Relaxed structures from a DFT study of interstitial Ga at the perfect screw dislocation in Si (Fd-3m)

They can include metastable forms and reference structures, such as a clean host or a free molecule. Learned potentials proposed many of the starting structures, and made any amorphous part.

The defect in the dipole's cell (GaSi576, net moment 1 μB), relaxed in r2SCAN:
577
Lattice="20.3435 -18.8596 1.9249 19.8426 18.8596 -1.9245 0 0 15.3992" pbc="T T T"
Si 28.89 9.812 -0.961
Si 13.284 8.967 -0.693
Si 26.657 9.069 -0.741
Si 13.279 6.611 -0.629
Si 15.504 9.772 -0.551
Si 24.411 13.013 -0.579
Si 17.762 5.875 -0.464
Si 24.439 5.922 -0.54
Si 19.979 6.683 -0.455
Si 19.973 9.04 -0.495
Si 22.194 9.845 -0.539
Si 15.504 12.129 -0.516
Si 22.189 12.204 -0.485
Si 17.722 12.934 -0.442
Si 17.788 3.521 -0.326
Si 17.703 15.289 -0.307
Si 19.913 16.106 -0.288
Si 13.567 -0.455 0.045
Si 15.73 0.361 -0.034
Si 32.54 0.35 0.047
Si 39.058 0.387 0.007
Si 19.849 18.457 -0.043
Si 26.718 -0.381 0.057
Si 5.597 0.442 0.081
Si 24.646 -3.506 0.397
Si 13.502 -2.814 0.357
Si 5.486 2.786 0.358
Si 34.529 3.48 0.402
Si 32.306 2.679 0.544
Si 11.318 -3.704 0.642
Si 26.868 -2.704 0.553
Si 7.718 3.508 0.607
Si 11.306 -6.023 0.716
Si 28.778 0.499 0.714
Si 7.71 5.883 0.703
Si 29.151 -6.668 0.845
Si 30.008 6.654 0.838
Si 30.017 9.017 0.914
Si 9.054 -6.688 1.041
Si 9.925 6.649 1.049
Si 9.927 9.012 0.971
Si 27.762 5.962 1.14
Si 31.383 -5.947 1.206
Si 27.744 3.625 1.192
Si 12.168 9.739 1.201
Si 25.542 9.857 1.225
Si 31.374 -3.589 1.3
Si 12.203 2.676 1.347
Si 14.41 5.84 1.341
Si 25.543 12.219 1.295
Si 6.763 -2.664 1.377
Si 16.631 6.643 1.437
Si 23.32 6.707 1.394
Si 16.627 9 1.389
Si 23.317 9.065 1.367
Si 18.847 9.805 1.43
Si 14.389 12.903 1.405
Si 4.544 -3.484 1.498
Si 25.554 2.779 1.527
Si 14.425 3.483 1.488
Si 21.101 5.904 1.475
Si 18.841 12.16 1.475
Si 21.057 12.968 1.464
Si 33.595 -2.804 1.551
Si 10.285 -0.551 1.602
Si 18.91 2.735 1.632
Si 21.12 3.548 1.605
Si 21.031 15.322 1.607
Si 33.608 -0.459 1.929
Si 16.776 -0.434 1.946
Si 23.325 -0.386 1.921
Si 2.196 0.418 1.907
Si 12.403 0.352 1.88
Si 18.981 0.384 1.891
Si 25.491 0.423 1.857
Si 6.678 -0.339 2.027
Si 35.792 0.361 1.965
Si 19.158 -16.121 2.182
Si 21.369 -15.305 2.202
Si 21.275 -3.542 2.207
Si 16.829 -2.787 2.181
Si 21.348 -12.95 2.332
Si 19.087 -6.701 2.337
Si 21.305 -5.895 2.347
Si 14.617 -3.592 2.287
Si 23.484 -2.727 2.255
Si 35.669 2.708 2.274
Si 4.361 3.575 2.284
Si 16.884 -12.217 2.374
Si 23.566 -12.147 2.407
Si 16.876 -9.86 2.423
Si 23.566 -9.789 2.439
Si 19.097 -9.057 2.38
Si 14.629 -5.948 2.417
Si 14.662 -13.019 2.468
Si 25.792 -6.626 2.515
Si 10.154 -2.774 2.51
Si 12.409 -9.098 2.619
Si 25.786 -8.982 2.577
Si 12.414 -6.748 2.627
Si 28.042 -3.488 2.589
Si 31.143 3.498 2.575
Si 28.03 -5.859 2.707
Si 8.813 2.866 2.654
Si 31.145 5.859 2.7
Si 8.711 0.561 2.931
Si 28.891 9.826 2.892
Si 7.934 -5.867 3.032
Si 11.06 5.845 3.042
Si 32.524 -6.776 3.126
Si 28.706 0.612 3.096
Si 28.882 2.924 3.102
Si 26.653 6.721 3.118
Si 26.657 9.076 3.122
Si 7.946 -3.498 3.153
Si 30.253 -2.765 3.208
Si 11.061 3.479 3.182
Si 13.288 6.618 3.231
Si 13.287 8.974 3.167
Si 24.433 5.932 3.316
Si 15.509 9.772 3.302
Si 22.191 9.839 3.308
Si 15.508 12.128 3.337
Si 24.408 13.002 3.26
Si 24.436 3.577 3.443
Si 17.755 5.868 3.385
Si 19.975 6.677 3.392
Si 19.97 9.033 3.353
Si 22.187 12.196 3.362
Si 17.724 12.934 3.412
Si 34.72 -3.601 3.462
Si 3.396 -2.716 3.482
Si 15.562 2.697 3.472
Si 17.777 3.511 3.521
Si 17.702 15.289 3.547
Si 36.933 -2.789 3.564
Si 22.227 2.769 3.554
Si 19.912 16.106 3.568
Si 3.243 -0.377 3.821
Si 20.075 -0.405 3.848
Si 36.928 -0.438 3.83
Si 26.676 -0.343 3.796
Si 15.604 0.355 3.825
Si 22.253 0.419 3.817
Si 19.859 18.456 3.846
Si 13.379 -0.461 3.928
Si 5.408 0.437 3.898
Si 32.511 0.367 3.892
Si 39.118 0.386 3.859
Si 22.494 -16.092 4.101
Si 18.039 -15.34 4.143
Si 17.945 -3.572 4.123
Si 20.153 -2.756 4.099
Si 24.627 -3.492 4.244
Si 13.49 -2.805 4.206
Si 30.398 -0.558 4.176
Si 5.473 2.795 4.21
Si 18.011 -12.985 4.278
Si 24.687 -12.931 4.335
Si 20.23 -12.178 4.268
Si 20.221 -9.822 4.307
Si 22.443 -9.018 4.35
Si 15.753 -6.728 4.331
Si 22.434 -6.661 4.298
Si 17.97 -5.926 4.255
Si 34.527 3.492 4.255
Si 13.536 -12.24 4.437
Si 15.756 -9.084 4.364
Si 24.656 -5.853 4.395
Si 26.845 -2.674 4.369
Si 32.305 2.692 4.395
Si 26.91 -12.151 4.506
Si 13.537 -9.887 4.5
Si 26.911 -9.796 4.518
Si 11.258 -3.528 4.456
Si 7.658 3.684 4.494
Si 11.265 -5.903 4.551
Si 7.67 6.002 4.568
Si 29.15 -6.69 4.692
Si 30.01 6.667 4.688
Si 29.141 -9.048 4.765
Si 9.931 9.019 4.82
Si 30.017 9.026 4.763
Si 9.05 -6.67 4.897
Si 9.923 6.662 4.894
Si 31.402 -6.024 5.017
Si 27.773 5.955 5.02
Si 31.409 -3.701 5.081
Si 27.761 3.61 5.09
Si 12.166 9.756 5.06
Si 25.529 9.874 5.074
Si 25.53 12.227 5.147
Si 6.773 -2.695 5.198
Si 12.214 2.647 5.228
Si 14.411 5.827 5.197
Si 23.311 6.713 5.247
Si 16.629 8.996 5.241
Si 23.311 9.069 5.219
Si 4.551 -3.501 5.337
Si 14.434 3.465 5.348
Si 21.093 5.909 5.327
Si 16.633 6.637 5.29
Si 18.851 9.802 5.281
Si 18.847 12.16 5.327
Si 14.386 12.907 5.254
Si 21.066 12.97 5.314
Si 33.595 -2.813 5.386
Si 25.555 2.801 5.371
Si 8.691 0.531 5.452
Si 18.9 2.737 5.482
Si 21.109 3.554 5.459
Si 21.042 15.327 5.455
Si 33.66 -0.454 5.725
Si 6.572 -0.372 5.733
Si 18.957 0.385 5.728
Si 25.563 0.45 5.675
Si 16.771 -0.435 5.756
Si 23.375 -0.373 5.761
Si 2.214 0.416 5.814
Si 35.831 0.359 5.785
Si 12.302 0.322 5.876
Si 19.171 -16.123 6.031
Si 16.823 -2.785 6.025
Si 21.381 -15.312 6.05
Si 14.613 -3.594 6.134
Si 21.275 -3.534 6.06
Si 23.484 -2.716 6.107
Si 35.677 2.701 6.112
Si 4.36 3.574 6.141
Si 21.355 -12.957 6.182
Si 16.884 -12.21 6.226
Si 19.098 -9.052 6.233
Si 19.088 -6.696 6.19
Si 21.306 -5.89 6.199
Si 14.663 -13.011 6.325
Si 23.574 -12.155 6.258
Si 16.877 -9.854 6.275
Si 23.564 -9.8 6.289
Si 14.631 -5.948 6.26
Si 12.406 -9.085 6.443
Si 25.791 -9.019 6.42
Si 12.408 -6.729 6.43
Si 25.783 -6.658 6.356
Si 28.001 -3.515 6.4
Si 8.822 2.754 6.361
Si 31.12 3.489 6.423
Si 28.009 -5.88 6.544
Si 10.165 -2.884 6.503
Si 31.133 5.857 6.548
Si 30.367 -0.591 6.654
Si 28.888 9.823 6.743
Si 10.268 -0.578 6.78
Si 7.918 -5.863 6.89
Si 30.247 -2.899 6.923
Si 11.042 5.845 6.886
Si 32.516 -6.755 6.989
Si 7.917 -3.498 7.031
Si 28.878 2.825 6.981
Si 11.03 3.477 7.005
Si 26.634 6.761 6.954
Si 13.284 8.967 7.014
Si 26.647 9.1 6.965
Si 13.279 6.61 7.076
Si 15.505 9.771 7.15
Si 24.413 13.01 7.122
Si 17.764 5.875 7.24
Si 24.428 5.941 7.165
Si 19.982 6.683 7.249
Si 19.974 9.039 7.208
Si 22.195 9.845 7.163
Si 15.504 12.129 7.185
Si 22.191 12.203 7.217
Si 34.714 -3.598 7.305
Si 3.416 -2.719 7.326
Si 15.581 2.703 7.335
Si 24.438 3.587 7.292
Si 17.722 12.933 7.259
Si 36.924 -2.788 7.415
Si 22.228 2.773 7.4
Si 17.791 3.521 7.381
Si 17.701 15.288 7.393
Si 19.912 16.105 7.413
Si 32.386 0.316 7.598
Si 22.248 0.42 7.646
Si 13.57 -0.453 7.75
Si 3.379 -0.376 7.688
Si 20.054 -0.402 7.691
Si 26.59 -0.381 7.652
Si 36.888 -0.439 7.687
Si 15.735 0.362 7.674
Si 39.073 0.386 7.713
Si 28.686 0.596 7.749
Si 19.847 18.456 7.666
Si 5.601 0.442 7.784
Si 22.492 -16.09 7.964
Si 18.044 -15.339 7.988
Si 17.94 -3.566 7.973
Si 20.149 -2.753 7.95
Si 18.014 -12.985 8.125
Si 20.231 -12.18 8.113
Si 22.433 -6.666 8.146
Si 17.964 -5.921 8.106
Si 24.625 -3.508 8.086
Si 13.505 -2.811 8.059
Si 5.487 2.786 8.06
Si 34.518 3.469 8.088
Si 24.69 -12.931 8.195
Si 20.222 -9.825 8.155
Si 15.751 -9.081 8.215
Si 22.442 -9.021 8.197
Si 15.745 -6.724 8.183
Si 24.654 -5.866 8.238
Si 26.841 -2.697 8.212
Si 32.295 2.648 8.206
Si 13.524 -12.226 8.286
Si 13.523 -9.863 8.347
Si 11.319 -3.7 8.343
Si 7.718 3.509 8.308
Si 26.905 -12.132 8.404
Si 26.907 -9.783 8.395
Si 11.307 -6.018 8.417
Si 7.711 5.884 8.403
Si 29.145 -6.684 8.533
Si 30.014 6.675 8.539
Si 29.143 -9.045 8.615
Si 30.021 9.033 8.616
Si 9.055 -6.68 8.742
Si 9.926 9.016 8.671
Si 27.757 6.021 8.849
Si 9.926 6.652 8.75
Si 31.375 -5.953 8.863
Si 31.371 -3.601 8.921
Si 27.748 3.704 8.901
Si 12.16 9.764 8.898
Si 25.54 9.865 8.939
Si 12.203 2.678 9.05
Si 14.41 5.843 9.045
Si 25.543 12.225 9.002
Si 6.765 -2.665 9.078
Si 16.632 6.645 9.139
Si 23.319 6.713 9.105
Si 16.626 9.002 9.091
Si 23.316 9.07 9.073
Si 18.847 9.806 9.132
Si 14.38 12.912 9.099
Si 4.546 -3.487 9.2
Si 33.582 -2.815 9.229
Si 25.567 2.803 9.211
Si 14.424 3.485 9.192
Si 21.102 5.906 9.183
Si 18.839 12.161 9.177
Si 21.057 12.968 9.165
Si 10.286 -0.549 9.302
Si 18.916 2.736 9.341
Si 21.128 3.55 9.318
Si 21.029 15.322 9.307
Si 33.508 -0.467 9.517
Si 25.488 0.444 9.523
Si 23.326 -0.377 9.613
Si 2.196 0.417 9.612
Si 12.404 0.354 9.583
Si 18.984 0.387 9.617
Si 35.723 0.353 9.613
Si 16.779 -0.432 9.661
Si 6.68 -0.34 9.729
Si 19.161 -16.122 9.883
Si 21.371 -15.305 9.904
Si 21.279 -3.538 9.908
Si 16.832 -2.785 9.887
Si 21.347 -12.951 10.033
Si 19.089 -6.7 10.037
Si 21.308 -5.893 10.048
Si 14.62 -3.589 9.99
Si 23.489 -2.718 9.953
Si 35.654 2.698 9.961
Si 4.361 3.576 9.986
Si 16.88 -12.221 10.072
Si 23.565 -12.149 10.108
Si 16.875 -9.862 10.122
Si 23.563 -9.792 10.139
Si 19.097 -9.057 10.08
Si 14.632 -5.944 10.119
Si 14.655 -13.026 10.161
Si 25.783 -6.636 10.208
Si 28.009 -3.516 10.249
Si 10.155 -2.773 10.211
Si 28.75 0.607 10.15
Si 31.153 3.487 10.241
Si 12.414 -9.089 10.32
Si 25.782 -8.989 10.276
Si 12.417 -6.741 10.329
Si 28.018 -5.878 10.392
Si 8.813 2.868 10.355
Si 31.152 5.85 10.39
Si 8.712 0.562 10.632
Si 28.894 9.827 10.598
Si 7.935 -5.864 10.736
Si 28.911 2.861 10.725
Si 11.059 5.85 10.743
Si 32.506 -6.743 10.819
Si 30.239 -2.864 10.822
Si 26.66 6.726 10.839
Si 26.661 9.081 10.836
Si 7.947 -3.496 10.855
Si 11.06 3.483 10.882
Si 13.284 6.631 10.929
Si 13.28 8.992 10.866
Si 24.442 5.932 11.022
Si 15.504 9.78 11
Si 22.19 9.841 11.012
Si 15.499 12.137 11.035
Si 24.407 13.004 10.966
Si 24.47 3.577 11.149
Si 17.755 5.869 11.087
Si 19.974 6.678 11.096
Si 19.97 9.035 11.055
Si 22.186 12.198 11.064
Si 17.718 12.941 11.11
Si 34.709 -3.591 11.153
Si 3.396 -2.718 11.182
Si 30.351 -0.579 11.233
Si 15.563 2.697 11.173
Si 17.779 3.513 11.225
Si 17.693 15.296 11.244
Si 36.922 -2.785 11.257
Si 22.257 2.768 11.261
Si 19.905 16.109 11.266
Si 26.828 -0.32 11.35
Si 3.244 -0.377 11.523
Si 36.864 -0.433 11.506
Si 32.478 0.341 11.539
Si 15.602 0.355 11.532
Si 22.314 0.419 11.542
Si 39.074 0.384 11.548
Si 19.837 18.459 11.535
Si 13.378 -0.46 11.631
Si 20.117 -0.4 11.565
Si 5.408 0.437 11.599
Si 22.494 -16.093 11.803
Si 18.029 -15.346 11.839
Si 17.955 -3.569 11.826
Si 20.167 -2.752 11.805
Si 24.655 -3.474 11.936
Si 13.49 -2.804 11.908
Si 5.473 2.796 11.91
Si 34.517 3.477 11.949
Si 18.006 -12.989 11.976
Si 24.688 -12.929 12.035
Si 20.227 -12.179 11.967
Si 20.222 -9.82 12.008
Si 22.446 -9.013 12.049
Si 15.757 -6.727 12.031
Si 22.445 -6.652 11.997
Si 17.975 -5.924 11.956
Si 26.881 -2.643 12.044
Si 13.538 -12.242 12.132
Si 15.758 -9.084 12.063
Si 24.67 -5.841 12.092
Si 32.29 2.667 12.073
Si 26.911 -12.147 12.206
Si 13.539 -9.888 12.198
Si 26.912 -9.791 12.218
Si 11.259 -3.527 12.157
Si 7.658 3.686 12.194
Si 11.266 -5.902 12.254
Si 7.67 6.006 12.268
Si 29.147 -6.676 12.39
Si 30.023 6.647 12.386
Si 29.142 -9.037 12.464
Si 9.93 9.03 12.521
Si 30.023 9.012 12.462
Si 9.052 -6.669 12.601
Si 9.922 6.67 12.594
Si 31.389 -5.977 12.719
Si 27.804 5.891 12.709
Si 31.4 -3.638 12.779
Si 27.835 3.518 12.798
Si 12.159 9.78 12.76
Si 25.531 9.872 12.783
Si 6.772 -2.695 12.899
Si 12.212 2.647 12.926
Si 14.408 5.83 12.892
Si 23.315 6.708 12.95
Si 16.626 9 12.938
Si 23.313 9.066 12.92
Si 25.531 12.226 12.852
Si 4.55 -3.5 13.039
Si 14.431 3.468 13.044
Si 21.097 5.906 13.027
Si 16.629 6.641 12.988
Si 18.848 9.807 12.98
Si 18.843 12.164 13.023
Si 14.382 12.915 12.956
Si 21.062 12.973 13.013
Si 33.596 -2.809 13.088
Si 25.607 2.79 13.074
Si 8.69 0.532 13.152
Si 18.909 2.736 13.18
Si 21.12 3.551 13.157
Si 21.039 15.33 13.152
Ga 29.701 0.466 13.279
Si 33.584 -0.462 13.433
Si 6.572 -0.371 13.432
Si 18.971 0.384 13.429
Si 25.78 0.448 13.357
Si 16.781 -0.436 13.455
Si 23.523 -0.365 13.463
Si 2.199 0.417 13.507
Si 35.773 0.353 13.479
Si 12.297 0.322 13.575
Si 19.16 -16.125 13.728
Si 21.374 -15.313 13.749
Si 16.825 -2.786 13.724
Si 14.615 -3.596 13.833
Si 21.301 -3.525 13.76
Si 23.522 -2.71 13.81
Si 35.664 2.697 13.813
Si 4.358 3.575 13.84
Si 21.353 -12.957 13.88
Si 16.879 -12.216 13.925
Si 19.099 -9.051 13.932
Si 19.096 -6.693 13.89
Si 21.318 -5.883 13.899
Si 14.656 -13.023 14.021
Si 23.573 -12.152 13.957
Si 16.877 -9.858 13.975
Si 23.568 -9.795 13.988
Si 14.631 -5.95 13.959
Si 12.408 -9.091 14.142
Si 25.796 -9.009 14.12
Si 12.409 -6.734 14.13
Si 25.793 -6.645 14.058
Si 28.014 -3.482 14.112
Si 8.822 2.755 14.061
Si 31.123 3.436 14.121
Si 28.02 -5.855 14.246
Si 10.163 -2.884 14.203
Si 31.131 5.822 14.252
Si 10.264 -0.578 14.481
Si 7.918 -5.863 14.592
Si 11.042 5.846 14.584
Si 26.655 6.718 14.641
Si 32.502 -6.723 14.697
Si 7.916 -3.498 14.732
Si 30.265 -2.912 14.68
Si 28.939 2.589 14.702
Si 11.029 3.478 14.703
Si 34.71 -3.59 15.015
Si 3.413 -2.716 15.024
Si 15.579 2.702 15.028
Si 24.455 3.566 14.988
Si 36.921 -2.783 15.117
Si 22.241 2.766 15.095
Si 30.499 -0.67 15.186
Si 22.306 0.413 15.325
Si 3.373 -0.374 15.381
Si 20.092 -0.404 15.377
Si 36.867 -0.433 15.382
Si 20.158 -2.754 15.645
Si 22.489 -16.09 15.661
Si 18.034 -15.343 15.687
Si 17.945 -3.566 15.669
Si 18.01 -12.988 15.824
Si 20.229 -12.181 15.812
Si 22.439 -6.664 15.848
Si 17.965 -5.923 15.804
Si 24.69 -12.928 15.894
Si 20.223 -9.825 15.855
Si 15.748 -9.087 15.914
Si 22.444 -9.02 15.897
Si 15.745 -6.729 15.881
Si 24.661 -5.863 15.942
Si 13.52 -12.245 15.987
Si 13.52 -9.876 16.046
Si 26.905 -12.128 16.104
Si 26.91 -9.777 16.096
Si 29.145 -9.033 16.318
